Calculated properties

Task: estimate the DFT (r2SCAN) result for calcium zincate (CaZn₂(OH)₆·2H₂O).
Answer: heat of formation -1.40 eV per atom

Q: What does DFT (r2SCAN) give for MgAu₂Zn₂ (I4/mmm)?
A: The heat of formation is -0.33 eV per atom.

Q: What does r2SCAN+U+rVV10 give for Rb₂PbNiBr₆ (Fm3̄m)?
A: The heat of formation is -1.28 eV per atom.

Q: What does r2SCAN+rVV10 give for C₄H₆Cl₄Cu₄N₄ (P2₁/c)?
A: The heat of formation is -0.22 eV per atom.

Task: estimate the r2SCAN+U result for CoCr₂Ti₃(PO₄)₆ (P1).
Answer: heat of formation -2.59 eV per atom

Task: estimate the DFT (r2SCAN) result for TiIrZnGa (F-43m).
Answer: heat of formation -0.57 eV per atom

Q: What does DFT (r2SCAN) give for MnFe₂Ru (F4̄3m)?
A: The heat of formation is 0.06 eV per atom.

Q: What does DFT (r2SCAN) give for ScIrZn (P6̄2m)?
A: The heat of formation is -0.72 eV per atom.

Task: estimate the DFT (r2SCAN) result for U₃Rh₃Sb₄ (I4̄3d).
Answer: heat of formation -0.73 eV per atom

Task: estimate the DFT (r2SCAN) result for Pt2BiTe (P-6m2).
Answer: heat of formation -0.24 eV per atom

Task: estimate the DFT (r2SCAN) result for Sc₈GaSn₂ (C2/m).
Answer: heat of formation -0.40 eV per atom

Q: What does DFT (r2SCAN) give for Sr₂Au₃P (Pmm2)?
A: The heat of formation is -0.87 eV per atom.

Q: What does r2SCAN+U give for Na₃PuI₆ (C2)?
A: The heat of formation is -1.48 eV per atom.

Task: estimate the DFT (r2SCAN) result for Ag₆Sn (R3̄m).
Answer: heat of formation 0.04 eV per atom

Q: What does DFT (r2SCAN) give for CaPd₂Ga₅ (Immm)?
A: The heat of formation is -0.54 eV per atom.

Q: What does DFT (r2SCAN) give for In3Al (P4/mmm)?
A: The heat of formation is 0.11 eV per atom.

Task: estimate the r2SCAN+U result for Li₄Co₃O₇ (P1̄).
Answer: heat of formation -1.69 eV per atom

Q: What does r2SCAN+rVV10 give for barium polonide (BaPo) (Fm3̄m)?
A: The heat of formation is -1.86 eV per atom.

Q: What does r2SCAN+U give for chromium monouranate (CrUO₄) (Pbcn)?
A: The heat of formation is -3.05 eV per atom.

Q: What does DFT (r2SCAN) give for Y₂GaAlC (P4/mmm)?
A: The heat of formation is -0.54 eV per atom.

Task: estimate the DFT (r2SCAN) result for YPdCu (P6̄m2).
Answer: heat of formation -0.57 eV per atom

Q: What does DFT (r2SCAN) give for Mn₃FePt₁₂ (P4/mmm)?
A: The heat of formation is -0.46 eV per atom.

Q: What does DFT (r2SCAN) give for MoNiPt₁₄ (P4/mmm)?
A: The heat of formation is -0.12 eV per atom.

Q: What does r2SCAN+rVV10 give for HgPaCl₄ (Imma)?
A: The heat of formation is -1.75 eV per atom.

Q: What does r2SCAN+rVV10 give for Na₃Dy₂AcTe₆ (C2/m)?
A: The heat of formation is -1.58 eV per atom.

Task: estimate the DFT (r2SCAN) result for Rb₅AuO (C2/c).
Answer: heat of formation -0.54 eV per atom

Task: estimate the r2SCAN+rVV10 result for K₂CaPaS₄ (P2/m).
Answer: heat of formation -1.97 eV per atom

Q: What does DFT (r2SCAN) give for Pd₅Si₃ (C2/c)?
A: The heat of formation is -0.54 eV per atom.

Task: estimate the r2SCAN+rVV10 result for Rb₃Y₃PuSe₈ (R3̄m).
Answer: heat of formation -1.93 eV per atom

Q: What does DFT (r2SCAN) give for SrPd₃Hf₄O₁₂ (Im3̄)?
A: The heat of formation is -2.72 eV per atom.

Q: What does DFT (r2SCAN) give for CaNpO₂(SeO₃)₂ (P1̄)?
A: The heat of formation is -2.08 eV per atom.

Q: What does DFT (r2SCAN) give for Ba₂RhIr (Amm2)?
A: The heat of formation is -0.24 eV per atom.